With GFN1-xTB (tight binding), we obtain for ordered W0.5Mo0.5S2 in P-6m2 (remark: doubtful: it relaxed to a cell whose proportions differ from the given one's by over 8%) a mean atomic volume of 17 Å3/atom.
With EAM (force field), we obtain for TaMo5 in P2/m (-1% uniaxial strain along [100]) a mean atomic volume of 16 Å3/atom.
Calculations on Co1 Ni1 Sc2 Zn2 Zr2 in I4mm (pressure: 2 GPa) with r2SCAN meta-GGA yield a mean atomic volume of 17 Å3/atom.
Calculations on La1 Ti3 in Cmmm with BEEF-vdW yield a mean atomic volume of 21 Å3/atom.
Calculations on Be2 Cd1 Te4 Zn1 in I-4 with r2SCAN meta-GGA yield a mean atomic volume of 27 Å3/atom.
With SOGGA11, we obtain for ordered ZrTe0.75Se0.25 in I4mm (remark: doubtful: it relaxed to a cell whose proportions differ from the given one's by over 8%) a mean atomic volume of 23 Å3/atom.
Calculations on Hg3 Mg1 Te5 Zn1 in R3m (pressure: 3 GPa) with DFT (PBEsol) yield a mean atomic volume of 31 Å3/atom.
With DFT (PBEsol), we obtain for Au5 Ni1 in Cmmm a mean atomic volume of 16 Å3/atom.
Calculations on Cr1 O2 Sn1 in P6_3/mmc with DFT-LDA yield a mean atomic volume of 13 Å3/atom.
Calculations on C5 Si2 Ti1 W2 in R3m (uniaxially strained by +1% along [0001]) with r²SCAN+rVV10 yield a mean atomic volume of 12 Å3/atom.
Calculations on Cu1 Ga4 Ir1 in P4/mmm with vdW-DF-cx yield a mean atomic volume of 17 Å3/atom.
With DFT (PBEsol), we obtain for Ca4Pd4ZnCd in C2/m a mean atomic volume of 21 Å3/atom.
With SevenNet-0 (machine-learned potential), we obtain for Ge3 O2 Se4 in P1 a mean atomic volume of 25 Å3/atom.
With PET-OMat-S (machine-learned potential), we obtain for BiCuO4 in Cmmm (+0.5% biaxial strain in the (001) plane) a mean atomic volume of 12 Å3/atom.
With HSE06+D3(BJ), we obtain for S4 Se4 Sn3 Ti1 in P3m1 a mean atomic volume of 22 Å3/atom.
With HISS, we obtain for Pt2 Sc1 Zn3 in P6/mmm ((0001)-plane biaxial strain: +1%) a mean atomic volume of 16 Å3/atom.